Simulation summary

We ran DFT-HSE06 on cubic Ca4O13Sc6 (I-43m) and found that its mean atomic volume is 17.9 Å³/atom.
We ran PET-OMAD-S (machine-learned potential) on Hf2MoCu (Fm-3m) and found that its mean atomic volume is 17.0 Å³/atom.